{"compound": "trigonal RuCu2Al6", "space_group": "P-3m1, No. 164", "method": "HSE", "remark": "doubtful", "N(E) within ~0.2 eV of E_F [states/eV per atom]": 0.319}
{"compound": "tetragonal MnFe2Ni3", "space_group": "P4/mmm, No. 123", "system": "(101)-oriented surface, thickness t = 7.2 Å", "method": "r²SCAN", "N(E) within ~0.2 eV of E_F [states/eV per atom]": 0.565, "spin polarization near the Fermi level [%]": -45.51, "highest spin magnetic moment among all atomic sites [μB]": 3.768}
{"compound": "tetragonal Ta2WB2", "space_group": "P4/mbm, No. 127", "method": "vdW-DF3-opt1", "N(E) within ~0.2 eV of E_F [states/eV per atom]": 0.234}
{"compound": "rhombohedral Sc2SbS", "space_group": "R-3m, No. 166", "method": "r²SCAN+rVV10+SOC", "N(E) within ~0.2 eV of E_F [states/eV per atom]": 0.457, "avg. Fermi velocity v_F [10⁵ m/s]": 4.818}
{"compound": "tetragonal IrNi3", "space_group": "P4/mmm, No. 123", "system": "(110)-oriented surface, thickness t = 5.5 Å", "method": "GGA-PBEsol", "N(E) within ~0.2 eV of E_F [states/eV per atom]": 1.764, "spin polarization near the Fermi level [%]": -21.94, "highest spin magnetic moment among all atomic sites [μB]": 0.601}
{"compound": "cubic TiCrMnAl", "space_group": "F-43m, No. 216", "method": "r²SCAN+rVV10", "remark": "doubtful", "N(E) within ~0.2 eV of E_F [states/eV per atom]": 0.671, "avg. Fermi velocity v_F [10⁵ m/s]": 2.715, "spin polarization near the Fermi level [%]": -87.10, "highest spin magnetic moment among all atomic sites [μB]": 2.536}
{"compound": "hexagonal La2Rh3Ge", "space_group": "P63/mmc, No. 194", "system": "(10-10)-oriented surface, thickness t = 4.9 Å", "method": "r²SCAN", "N(E) within ~0.2 eV of E_F [states/eV per atom]": 1.002}
{"compound": "SrAu2Sn2", "space_group": "P21/m", "system": "(010) surface, 9.2 Å film", "method": "r²SCAN", "N(E) within ~0.2 eV of E_F [states/eV per atom]": 0.478}